Calculations on Sr2AgZn [No. 38] with rev-vdW-DF2 (remark: without LO-TO splitting) yield a highest zone-center phonon of 150 cm-1.